{"compound": "Ge₃As₂Te₆", "space_group": "No. 166", "system": "p-type carriers", "method": "r²SCAN + SOC", "remark": "The undoped crystal's own electrons and holes change the coefficient by 10 μV/K or more up to 10¹⁸ per cm³ at 300 K, up to 10¹⁹ at 600 K and up to 10²⁰ at 900 K, and the second set's often at heavier doping and lower temperature too. Those values hang on the gap, and on giving electrons and holes the same relaxation time. r2SCAN usually makes a gap too narrow", "highest power factor over relaxation time (300 K) [×10¹⁰ W/(m K² s)]": 31, "highest power factor over relaxation time (600 K) [×10¹⁰ W/(m K² s)]": 68, "highest power factor over relaxation time (900 K) [×10¹⁰ W/(m K² s)]": 88}
{"compound": "In₄CdSb₄Se", "space_group": "No. 160", "system": "p-type carriers", "method": "r²SCAN + SOC", "remark": "The undoped crystal's own electrons and holes change the coefficient by 10 μV/K or more up to 10¹⁸ per cm³ at 300 K, up to 10¹⁹ at 600 K and up to 10²⁰ at 900 K, and the second set's often at heavier doping and lower temperature too. Those values, of which some even have their sign reversed, hang on the gap, and on giving electrons and holes the same relaxation time. r2SCAN can close a real gap. HSE06 gives these bands a gap of 0.09 eV", "highest power factor over relaxation time (300 K) [×10¹⁰ W/(m K² s)]": 2.6, "highest power factor over relaxation time (600 K) [×10¹⁰ W/(m K² s)]": 7.7, "highest power factor over relaxation time (900 K) [×10¹⁰ W/(m K² s)]": 14}
{"compound": "Al₅C₃N", "space_group": "No. 186", "system": "conduction-band electrons", "method": "HSE06 + SOC", "highest power factor over relaxation time (300 K) [×10¹⁰ W/(m K² s)]": 9.9, "highest power factor over relaxation time (600 K) [×10¹⁰ W/(m K² s)]": 28, "highest power factor over relaxation time (900 K) [×10¹⁰ W/(m K² s)]": 45}
{"compound": "CaAl12O19", "space_group": "P63/mmc", "system": "holes", "method": "r²SCAN + SOC", "highest power factor over relaxation time (300 K) [×10¹⁰ W/(m K² s)]": 4.6, "highest power factor over relaxation time (600 K) [×10¹⁰ W/(m K² s)]": 6.7, "highest power factor over relaxation time (900 K) [×10¹⁰ W/(m K² s)]": 7.1}
{"compound": "Ca₃Si₂O₇", "space_group": "No. 46", "system": "p-type carriers", "method": "HSE06 + SOC", "remark": "The holes are so heavy that they may hop rather than move in bands, which the calculation assumes", "highest power factor over relaxation time (300 K) [×10¹⁰ W/(m K² s)]": 5.5}
{"compound": "rhombohedral Sb2Se3", "space_group": "R-3m", "system": "holes", "method": "HSE06 + SOC", "highest power factor over relaxation time (600 K) [×10¹⁰ W/(m K² s)]": 50, "highest power factor over relaxation time (900 K) [×10¹⁰ W/(m K² s)]": 78}
{"compound": "PtO", "space_group": "P42/mmc", "system": "electrons", "method": "HSE06 + SOC", "highest power factor over relaxation time (300 K) [×10¹⁰ W/(m K² s)]": 21, "highest power factor over relaxation time (600 K) [×10¹⁰ W/(m K² s)]": 57, "highest power factor over relaxation time (900 K) [×10¹⁰ W/(m K² s)]": 93}
{"compound": "Ca₆GeO₈", "space_group": "No. 225", "system": "p-type carriers", "method": "HSE06 + SOC", "highest power factor over relaxation time (300 K) [×10¹⁰ W/(m K² s)]": 41, "highest power factor over relaxation time (600 K) [×10¹⁰ W/(m K² s)]": 57, "highest power factor over relaxation time (900 K) [×10¹⁰ W/(m K² s)]": 56}
{"compound": "Mo₂WSe₂S₄", "space_group": "No. 156", "system": "conduction-band electrons", "method": "r²SCAN + SOC", "remark": "The undoped crystal's own electrons and holes change the coefficient by 10 μV/K or more up to 10¹⁹ per cm³ at 900 K, and the second set's often at heavier doping and lower temperature too. Those values hang on the gap, and on giving electrons and holes the same relaxation time. r2SCAN usually makes a gap too narrow. HSE06 gives these bands a gap of 1.08 eV", "highest power factor over relaxation time (with a coefficient of at least 100 microvolt per K, 300 K) [×10¹⁰ W/(m K² s)]": 5.6, "highest power factor over relaxation time (with a coefficient of at least 100 microvolt per K, 600 K) [×10¹⁰ W/(m K² s)]": 11}
{"compound": "half-Heusler TiPtSn", "space_group": "F-43m", "system": "electrons", "method": "HSE06 + SOC", "highest power factor over relaxation time (300 K) [×10¹⁰ W/(m K² s)]": 14, "highest power factor over relaxation time (600 K) [×10¹⁰ W/(m K² s)]": 43, "highest power factor over relaxation time (900 K) [×10¹⁰ W/(m K² s)]": 67}
{"compound": "SrP₈N₁₄", "space_group": "No. 63", "system": "p-type carriers", "method": "r²SCAN + SOC", "highest power factor over relaxation time (300 K) [×10¹⁰ W/(m K² s)]": 4.9, "highest power factor over relaxation time (600 K) [×10¹⁰ W/(m K² s)]": 7.5, "highest power factor over relaxation time (900 K) [×10¹⁰ W/(m K² s)]": 8.6}
{"compound": "pyrite FeS₂", "space_group": "No. 205", "system": "p-type carriers", "method": "HSE06 + SOC", "highest power factor over relaxation time (300 K) [×10¹⁰ W/(m K² s)]": 35, "highest power factor over relaxation time (600 K) [×10¹⁰ W/(m K² s)]": 44, "highest power factor over relaxation time (900 K) [×10¹⁰ W/(m K² s)]": 42}
{"compound": "C4H5LiO2", "space_group": "C2/c", "system": "holes", "method": "HSE06 + SOC", "highest power factor over relaxation time (600 K) [×10¹⁰ W/(m K² s)]": 14, "highest power factor over relaxation time (900 K) [×10¹⁰ W/(m K² s)]": 18}
{"compound": "Ga₂Mg₂S₅", "space_group": "No. 164", "system": "p-type carriers", "method": "HSE06 + SOC", "highest power factor over relaxation time (300 K) [×10¹⁰ W/(m K² s)]": 9.8, "highest power factor over relaxation time (600 K) [×10¹⁰ W/(m K² s)]": 21, "highest power factor over relaxation time (900 K) [×10¹⁰ W/(m K² s)]": 32}
{"compound": "MoW₂S₆", "space_group": "No. 156", "system": "p-type carriers", "method": "r²SCAN + SOC", "remark": "The undoped crystal's own electrons and holes change the coefficient by 10 μV/K or more up to 10¹⁸ per cm³ at 900 K, and the second set's often at heavier doping and lower temperature too. Those values hang on the gap, and on giving electrons and holes the same relaxation time. r2SCAN usually makes a gap too narrow. HSE06 gives these bands a gap of 1.35 eV", "highest power factor over relaxation time (with a coefficient of at least 100 microvolt per K, 300 K) [×10¹⁰ W/(m K² s)]": 2.9, "highest power factor over relaxation time (with a coefficient of at least 100 microvolt per K, 600 K) [×10¹⁰ W/(m K² s)]": 6.7, "highest power factor over relaxation time (with a coefficient of at least 100 microvolt per K, 900 K) [×10¹⁰ W/(m K² s)]": 23}
{"compound": "BiSr₄AsO", "space_group": "No. 107", "system": "conduction-band electrons", "method": "HSE06 + SOC", "highest power factor over relaxation time (with a coefficient of at least 100 microvolt per K, 300 K) [×10¹⁰ W/(m K² s)]": 2.6, "highest power factor over relaxation time (with a coefficient of at least 100 microvolt per K, 600 K) [×10¹⁰ W/(m K² s)]": 9.1, "highest power factor over relaxation time (with a coefficient of at least 100 microvolt per K, 900 K) [×10¹⁰ W/(m K² s)]": 24}